At the r²SCAN level, tetragonal Ni2IrPt2 (I4mm, tetragonal) shows a magnetic moment of 0.00 μB/atom.